Calculated properties

According to HSE06 ΔSCF on r²SCAN geometries, a substitutional indium impurity at the hafnium site neighboring a substitutional tin impurity at the hafnium site (In_Hf–Sn_Hf) in baddeleyite-type HfO2 (charge -1, atom: O with 2 Hf at 2.12 to 2.24 Å, 1 Sn at 2.14 Å and 1 In at 2.26 Å, 2.1 Å from the defect) (remark: such values missed their lab check) has a core-level O 1s binding-energy shift (relative to the same site in the perfect crystal) of -0.38 eV and a core-level O 1s binding-energy shift (relative to the mean over O's sites in the perfect crystal) of -0.13 eV.
At the HISS level, an N vacancy with added 2 H near the interface of SiO2 on the polar faces of GaN (1.3 Å into the GaN from interface 1, the Ga face, (0001), of GaN against SiO2) (remark: one site in one model; the defect moves or rebonds away from this site; includes a wider rearrangement of the stack; its depth differs with its charge; the same calculation in HSE06 missed its lab check) shows a transition level above valence band of GaN (+1/-1) of 3.66 eV.
At the RPBE level, Fe_3 on clean W-terminated WC(0001) (lowest-energy structure found, unreacted with the surface) (remark: the same calculation in r2SCAN+rVV10 missed its lab check) shows a binding energy per atom against isolated adatoms (positive if bound) of 0.16 eV, an energy to detach one atom as an isolated adatom of 0.30 eV, an energy per atom relative to the bulk metal of 0.40 eV and a binding energy per atom against free atoms (positive if bound) of 3.87 eV.
According to RPBE+D4, Cl substituting for Si at the coincidence interface of B20 CoSi(001) with two sheets of graphene (one solute atom per 0.77 nm², matched at 4:15 surface cells, rotated by 15°, graphene strained by 0.8% and -3%) (remark: the same calculation in r2SCAN missed its lab check; an idealized interface, with no sites tried inside the graphene; the interface was relaxed in a higher electronic state; the host has moments that may be an artifact) has a Rice-Wang change in the work of separation per solute atom (negative if embrittling) (solute on the graphene fracture surface) of 2.66 eV.
At the r²SCAN+rVV10 level, the band of the Hf-O stretch of OH bonded to Hf (mixed with the motion of the slab's own bonds; the highest in wavenumber of 3 such; one mode per cell) at the reacting site before the step Hf-O-H* + SiH(NMe2)3 → Hf-O-SiH(NMe2)2* + HNMe2 (earlier: HfCl4 binds at O-H and loses Cl as HCl, then H2O replaces the grafted group's Cl with OH, releasing HCl (three times)) on (101)-oriented alpha-cristobalite SiO2 with 4.9 Q3 Si-OH surface sites per nm² (computational cell 1.6 nm² in area) (remark: less sure, as it couples to atoms that were held) shows a share of the named motion in the band of 75 %.
At the rev-vdW-DF2//r²SCAN+rVV10 level, the reaction SiH2Cl* → SiH2* + Cl* (decomposition of an adsorbed fragment; the group's Cl moves to a surface Si atom that is three or more bonds from its site, and its Si atom bonds to a surface Si atom that is two bonds from its site) at the two atoms of one dimer (Si-SiH2Cl and Si-Cl) on otherwise clean silicon (001)-2×1 surface with one germanium atom just beneath the site (slab model with a 2.36 nm² lateral cell) (remark: r2SCAN+rVV10 missed its lab check on barriers; a state with two lone dangling bonds may have a lower, spin-polarized form; the reference surface relaxed to a lower form) shows a reverse barrier of 0.82 eV.
According to r²SCAN molecular dynamics, the recoil ejection of Al from the surface of (0001)-oriented fluorinated α-Al2O3 with 5.1 terminal F per nm² and 5.1 bridging F per nm² (kick along the outward normal to Al, 5 Al-O and 1 Al-F bonds to the surface, 3.24 Å below the highest atom, 1.37 nm² cell at 0 K) (remark: not checked against measurements; it probably comes clear as an ion, and the cost of making it neutral is counted; it probably has to squeeze past another atom; from the kinematics of one elastic head-on hit from behind, so not a sputtering threshold) has a minimum He ion energy to give the threshold recoil of 54.6 eV, a minimum Ne ion energy to give the threshold recoil of 25.1 eV, a minimum Ar ion energy to give the threshold recoil of 25.5 eV, a minimum Kr ion energy to give the threshold recoil of 33.3 eV, a minimum Xe ion energy to give the threshold recoil of 43.4 eV and a minimum electron energy to give the threshold recoil of 244 keV.
According to r2SCAN meta-GGA, a substitutional beryllium impurity at the gallium site neighboring a gallium-site vacancy (Be_Ga–V_Ga) in ZB GaAs (charge -1, Cs symmetry, local vibrational mode: the 2nd highest of 3) (remark: the ground state's spin is unsure) has a share of the mode's kinetic energy (on the defect's Be) of 0.93, a share of the mode's kinetic energy (on an As 2.29 Å from the defect's Be) of 0.03 and an angle of the motion from a ⟨100⟩ direction (for the defect's Be) of 13 degrees.
At the rev-vdW-DF2//r²SCAN+rVV10 level, the etch reaction SnF4(s) + 4 C2H6(g) → Sn(C2H5)4(g) + 4 HF(g) of crystalline SnF4 (space group I4/mmm) (remark: only r2SCAN+rVV10 has a lab check's verdict) shows an overall reaction energy per atom removed of 4.60 eV.
According to HSE06 hybrid DFT, a substitutional chlorine impurity at the oxygen site neighboring a copper-site vacancy (Cl_O–V_Cu) in cuprite Cu2O (most stable geometry for each charge state) (remark: not checked against measurements) has a relaxation volume (charge 0) of 4.5 Å³, a slope of the formation energy with tensile biaxial strain in the (001) plane (charge 0) of -10 meV/%, a slope of the formation energy with tensile strain under uniaxial stress along [110] (charge 0, minimum over orientations) of -7 meV/% and a slope of the formation energy with tensile strain under uniaxial stress along [110] (charge 0, maximum over orientations) of 0 meV/%.
According to rev-vdW-DF2, an ordered monolayer of the carboxylic acid C7HF5O2 (R-COOH → RCOO* + ½ H2, R = pentafluorophenyl) on pristine (110) facet of Ta (coverage 3.26 molecules nm⁻², 2 per surface cell) (remark: this kind of calculation missed its lab check; such tilts were far too large; a carboxylate has bent over, and binds through its carbon too) has a mean tilt of the tails from the surface normal of 29.5 degrees.
At the r2SCAN meta-GGA level, Zn diffusion along the coincidence interface of Cu(111) with N-terminated WC-type TaN(0001) (4:3 surface unit cells, twist angle 30°, in-plane strain in TaN of -0.6% and -0.6%) (remark: this method missed its lab check; an idealized interface) shows an activation energy including any defect formation (along [-101]) of 0.84 eV, an activation energy including any defect formation (along [1-21]) of 0.84 eV, an activation energy in the easiest direction minus the bulk's of -1.07 eV and an activation energy in the easiest direction minus the bulk's, plus the segregation energy of -1.12 eV.
According to r2SCAN meta-GGA, a substitutional copper impurity at the zinc site (Cu_Zn) in zinc-blende ZnS (space group #216) (total magnetic moment 1 μB for q = 0 and 0 μB for q = -1) (remark: such barriers missed their lab check, and real ones can be far lower) has a Marcus capture barrier (hole capture at charge -1) of 0.34 eV.
According to rev-vdW-DF2, Sc substituting for one Rh atom at a depth of 4.3 Å in Rh(111) has a height of Sc above the clean surface's top atoms of -4.32 Å, a displacement of Sc from the lattice site of 0.02 Å, a distance from Sc to the nearest Rh of 2.69 Å, a Bader charge of Sc of 1.43 e and a largest displacement of a host atom of 0.08 Å.
At the HSE06 on r²SCAN+rVV10 geometries level, CaTiO3 (perovskite, 8 f.u. cell, 1 Zn in place of Ti, 2 La in place of Ca) (lowest-energy config. found, stress σ = 0, s.g. P1) (remark: not checked against measurements) shows a calculated band gap of 3.37 eV.
According to r2SCAN meta-GGA, an Ge atom occupying an W site in amorphous W2C (mean value over the sites sampled) (remark: not checked against measurements; a learned potential made the glass) has a substitution energy (against bulk Ge and bulk W) of 1.08 eV.